Calculations on K on Mo's site in 2H-MoSe2 in P63/mmc with r2SCAN+rVV10 with HSE06 band edges (remark: a further charge may be stable) yield a highest stable charge q of 1 e and a lowest thermodynamically stable charge state of -2 e.